DFT results

With harmonic transition-state theory on r²SCAN+rVV10//rev-vdW-DF2, we obtain for the reaction NH2NH* → NHNH* + H* on Ru(10-11) (remark: the same calculation in rev-vdW-DF2 missed its lab check on barriers) a log10 of the forward rate constant in s⁻¹ (200 °C) of 6.3, a log10 of the forward rate constant in s⁻¹ (300 °C) of 7.5, a log10 of the forward rate constant in s⁻¹ (400 °C) of 8.3 and a log10 of the backward rate constant in s⁻¹ (300 °C, per site at unit coverages) of -0.3. Calculations on perovskite-structured SrTiO3 ((111) film clamped to the lattice of SrNbO3, space group Cc, pseudocubic axes a ≤ b ≤ c) with r²SCAN+rVV10 (remark: not checked against measurements; omits the quantum motion that keeps real SrTiO3 non-polar) yield a mean polar displacement of Ti along a of 0.119 Å, a mean polar displacement of Ti along b of 0.094 Å and a mean polar displacement of Ti along c of 0.094 Å. Calculations on an ordered monolayer of the phosphonic acid C11H25O3P (R-PO(OH)2 → RPO3H* + ½ H2, R = undecyl) on bare Co(0001) (4.76 molecules per nm², 1 per cell) with rev-vdW-DF2 (remark: this kind of calculation missed its lab check; such tilts were far too large) yield a tilt of the tails from the surface normal of 23 degrees. With ωB97M-V/SMD//B3LYP-D4 with no outer waters, we obtain for the aqueous [Cu(HO2)(OH)(H2O)3] complex (square pyramidal, doublet, ligand bound by 1 O, protonated at O; ligand, in any protonation state: peroxide) a HOMO energy of -9.134 eV, a LUMO energy (may be a diffuse state) of 0.071 eV, a continuum solvation energy of -174.8 kJ/mol and a dipole moment of 11.30 D. With transition-state theory on HSE06-D3(BJ)//r²SCAN+rVV10, we obtain for the reaction O-H* + Hf(OiPr)4 → O-Hf(OiPr)3* + iPrOH (Hf(OiPr)4 = tetraisopropoxohafnium) at a full inhibitor layer of bis(dimethylamino)dimethylsilane (bound by SiMe2(NMe2)2 + H* → SiC4H12N* + C2H7N; 2.1 per nm²), less one molecule per cell, on a-SiO2 with an OH site density of 4.1 sites/nm² (1.45 nm² slab cell, gas phase at 10 Pa) (remark: not checked against measurements; an unconfirmed saddle; crowded by its periodic images; one patch of a glass that a learned potential made; the reference layer relaxed to a lower form; the separated products may be too high; the slab has a lower form; with estimated vibrations) a log10 of the net rate per site in s⁻¹, ignoring competing reactions (150 °C) of 4.1, a log10 of the net rate per site in s⁻¹, ignoring competing reactions (250 °C) of 4.0 and a log10 of the net rate per site in s⁻¹, ignoring competing reactions (350 °C) of 3.4. With r2SCAN, we obtain for an O atom (bonded to 1 In and 3 Zn; 2.72 Å from the defect) at an O vacancy holding one H (charge -1; as H on metal; the missing O was bonded to 4 In; nearest metals In at 1.9 Å, In at 2.2 Å, In at 2.3 Å, In at 2.7 Å and Zn at 2.9 Å) in amorphous indium zinc oxide with an atomic In:Zn ratio of 1:2 (remark: not checked against measurements; a learned potential made the glass; it may ionize in a larger cell; metals trap two of the electrons, and in HSE06 such forms are almost never as stable as charge +1; without the cell's charged background, about 0.2 eV higher per unit of positive charge; with the core hole its sign may differ) an initial-state O 1s binding-energy shift (relative to its element's mean in the defect-free film) of -0.50 eV and an initial-state O 1s binding-energy shift (relative to the same atom without the defect) of -0.17 eV. With r²SCAN on HSE06 geometries, we obtain for interstitial W in wurtzite GaN (P63mc) (charge +3, spin 1/2, about Cs symmetry, nucleus: W with 5 N at 1.97 to 2.49 Å and 1 Ga at 2.40 Å, part of the defect and with the most spin) (remark: transition-metal guests' couplings missed their lab check; the orbital term is left out, and may be large; the isotropic part lacks core polarization; in a test radical the isotropic part was over 25% off the all-electron value) an axial ¹⁸³W hyperfine coupling b (A∥ = a + 2b) of -25.6 MHz. Calculations on Cr adatom on free-standing single-layer hexagonal BN with a four-atom vacancy (one N plus its three nearest neighbours) whose 6 rim atoms are singly H-terminated with rev-vdW-DF2 on r²SCAN+rVV10 geometries (remark: not checked against measurements) yield a barrier to pass through the sheet from where it lands of 1.06 eV. Calculations on H2S adsorbed on fluorinated α-Al2O3(1-102) with 8.2 terminal F and 8.2 bridging F per nm² (0.82 intact molecules per nm²) with HSE06-D3//r²SCAN+rVV10 (remark: not checked against measurements; the surface is metastable, as it has a lower form; a bond of the surface opens) yield an adsorption energy (negative if bound) of -0.42 eV. Calculations on nickel impurity atoms dissolved in Ti5Si3 (titanium silicide) (P63/mcm) (element-rich limits at μ_i = μ_i(pure element) or where a vacancy formation energy reaches zero, other compounds neglected) with r2SCAN (remark: this method missed its lab check; a lower electronic state may exist; this route is in doubt) yield an equilibrium activation energy of diffusion by Ti vacancies, from its most stable site (Ti-rich) of 6.74 eV and an equilibrium activation energy of diffusion by Ti vacancies, from its most stable site (Si-rich) of 3.99 eV. Calculations on interstitial O near the interface of orthorhombic HfO2(100) on amorphous SiO2 (1.3 Å into the amorphous SiO2 from interface 1, bonded to 1 O + 1 Si at charge 0, bonded to 1 Hf + 1 Si at charge -2) with HSE06 (remark: one site in one model) yield a net spin moment (charge state 0) of 0.00 μB, a length of the O atom's shortest bond, to O (charge state 0) of 1.42 Å and an intrinsic atomic orbital (IAO) charge of the O atom (charge state 0) of -0.45 e. With RPBE//rev-vdW-DF2, we obtain for the dissociation step *CCHCHCO → *CHCHC + *CO on the (211) facet of Ir (remark: not checked against measurements) a reaction energy (each species adsorbed separately) of -1.23 eV. Calculations on a single Cu adatom at an Co-substituted A-type step of Cu(111), with every second edge atom replaced by Co with transition-state theory on r²SCAN+rVV10 with PBEsol's prefactor (remark: this method missed its lab check on barriers; the added element's arrangement is assumed) yield a rate per path of hopping along the step's foot (25 °C) of 4.1e+06 s⁻¹, a rate per path of hopping along the step's foot (100 °C) of 6.6e+07 s⁻¹, a rate per path of hopping along the step's foot (250 °C) of 1.5e+09 s⁻¹ and a rate per path of hopping along the step's foot (400 °C) of 8.9e+09 s⁻¹. Calculations on a vacant Sr site next to a vacant O site (Va_Sr–Va_O) in antiferrodistortive SrTiO3 (charge +1, spin 1/2, on the O site with 4 Sr and 2 Ti at a mean 2.49 Å, about C1 symmetry, nucleus: O with 2 Ti at 1.87 to 1.94 Å and 3 Sr at 2.77 to 2.84 Å, 2.68 Å from the atom with the most spin) with r²SCAN on HSE06 geometries (remark: this charge is never the stable one; some of the distortion may be the host's own; in a test radical the isotropic part was over 25% off the all-electron value) yield an isotropic ¹⁷O hyperfine coupling a of -3.01 MHz and an axial ¹⁷O hyperfine coupling b (A∥ = a + 2b) of -3.70 MHz. With PBEsol, we obtain for Pca2₁ HfO2 with 3.12% Mg on cation sites, compensated by vacancies on 1.56% of O sites (Hf31MgO63 SQS (one configuration), (001) film strained biaxially by -1%, collective polarization reversal with role reversal of polar and spacer layers) (remark: not checked against measurements) a switching barrier of 74.0 meV per formula unit, an energy of the reversed state relative to the start, with the dopants left in place of 21.6 meV per formula unit and a spontaneous polarization (half the charge switched along c) of 54.2 μC/cm². Calculations on the elementary step CH3O* → HCHO* + H* at the Al/Sc-terminated (111) surface of Al3Sc with optB88-vdW//rev-vdW-DF2 (remark: the same calculation in rev-vdW-DF2 missed its lab check) yield an activation barrier from the adsorbed reactant of 1.30 eV. Calculations on the reaction Ni(acac)* → Ni* + acac* on Ni/Si-terminated NiSi(111) (acac: acetylacetonate) with harmonic transition-state theory on rev-vdW-DF2 (remark: this method missed its lab check on barriers; the barrier may be far too high, as the path may not begin at the reactant's lowest pose) yield a log10 of the forward rate constant in s⁻¹ (200 °C) of 4.7, a log10 of the forward rate constant in s⁻¹ (300 °C) of 6.4, a log10 of the forward rate constant in s⁻¹ (400 °C) of 7.5 and a log10 of the backward rate constant in s⁻¹ (300 °C, per site at unit coverages) of 3.9. With PBEsol on r²SCAN+rVV10 geometries, we obtain for a free-standing (100) film of 8 cation layers cut from tetragonal (P42/nmc) ZrO2 (indexed on a 3.6 × 3.6 × 5.2 Å cell, with 3 HCl taken up on each face per 37 Å² cell) (remark: not checked against measurements) a surface energy (mean of both faces, relative to the crystal and free HCl at 0 K) of -0.44 J/m², an energy relative to the bulk monoclinic (P21/c) phase and free HCl at 0 K of -49.1 meV per cation and an energy of the crystal that it was cut from relative to the bulk monoclinic (P21/c) phase of 78.7 meV per cation. With r²SCAN-D4/SMD//B3LYP-D4 with 12 explicit outer waters, we obtain for the aqueous complexation reaction [Cr(H2O)6]³⁺ + C2H4NO2⁻ = [Cr(C2H4NO2)(H2O)4]²⁺ + 2 H2O (ligand, in any protonation state: glycinate) (remark: the same calculation in ωB97M-V/SMD missed its lab check; the method's mean absolute error on like measurements is 1.9 log units) a log10 of the binding constant at 25 °C of 10.0. Calculations on the reaction [C5H4N]* + Hf(OtBu)4 → OtBu* + [C5H4N]Hf(OtBu)3* (Hf(OtBu)4 = tetrakis(tert-butoxo)hafnium) at a full inhibitor layer of pyridine (bound by pyridine → C5H4N* + ½ H2; 4.7 per nm²) on bare W(110) surface (1.48 nm² slab cell, gas phase at 10 Pa) with transition-state theory on rev-vdW-DF2//r²SCAN+rVV10 (remark: not checked against measurements; from a constrained structure, not a true saddle; the final products' energy is unknown; with estimated vibrations) yield a log10 of the net rate per site in s⁻¹, ignoring competing reactions (150 °C) of -95.9, a log10 of the net rate per site in s⁻¹, ignoring competing reactions (250 °C) of -79.0 and a log10 of the net rate per site in s⁻¹, ignoring competing reactions (350 °C) of -67.5. With LAK on r²SCAN geometries, we obtain for an O atom (bonded to 2 Ga and 1 Zn; 2.75 Å from the defect) at an O vacancy holding two H (charge +2; as one H on metal and a hydroxyl; the missing O was bonded to 1 Ga and 2 Zn; nearest metals Ga at 1.8 Å, Zn at 2.5 Å, Zn at 2.8 Å, In at 3.1 Å and Ga at 3.7 Å) in amorphous InGaZnO4 of low density (4.75 g/cm³) (remark: such values missed their lab check; a learned potential made the glass) a quadrupole coupling C_Q of ¹⁷O of 5.16 MHz. Calculations on the reaction H* + H* → H2(g) (recombinative desorption) at two neighbouring rebonded atoms at a step's foot (Ge-H and Ge-H) on otherwise uncovered (2×1) Si(001) with SB steps in the rebonded configuration (4.73 nm² supercell) with transition-state theory on RPBE//r²SCAN+rVV10 (remark: r2SCAN+rVV10 missed its lab check on barriers; a structure isn't fully relaxed; the steps were kept buckled, though a level form with spins is lower in some methods) yield a log10 of the rate constant of crossing the barrier in s⁻¹ (400 °C) of 3.7, a log10 of the rate constant of crossing the barrier in s⁻¹ (600 °C) of 5.9, a log10 of the rate constant of crossing the barrier in s⁻¹ (800 °C) of 7.3 and a log10 of the rate constant of crossing the barrier in s⁻¹ (1000 °C) of 8.2. With ωB97M-V/C-PCM//B3LYP-D4, we obtain for the aqueous cleavage of the B-O bond of B(OH)2-OSi(OH)3 (a cluster model of borosilicate glass) by HF with acetic acid (with 3 extra water molecules treated explicitly, 1 mol L⁻¹ preassembled etchant, via an associative pathway) (remark: this method missed its lab check) a Gibbs energy of the reactant complex relative to the separated reactants (25 °C) of 19.4 kJ/mol, a Gibbs energy of the first transition state relative to the separated reactants (B-F forms, 25 °C) of 45.4 kJ/mol, a Gibbs energy of the first intermediate relative to the separated reactants (adduct, 25 °C) of 28.9 kJ/mol, a Gibbs energy of the second intermediate relative to the separated reactants (adduct, 25 °C) of 14.3 kJ/mol, a Gibbs energy of the third transition state relative to the separated reactants (2 H transfers, 25 °C) of 30.1 kJ/mol and a Gibbs energy of the third intermediate relative to the separated reactants (adduct, 25 °C) of 28.2 kJ/mol. With PBEsol, we obtain for Si on the Al site at the coincidence interface between Al3Sc(111) and Ti-terminated TiN(111) (interfacial solute density of one atom per 0.87 nm², 1:4 surface cells in coincidence at 0°, TiN side strained by -3.4% and -3.4%) (remark: the same calculation in r2SCAN missed its lab check; an idealized interface, with no sites tried inside the TiN; the conductor would break within itself first) a Rice-Wang change in the work of separation per solute atom (negative if embrittling) (solute on the Al3Sc fracture surface) of -0.13 eV.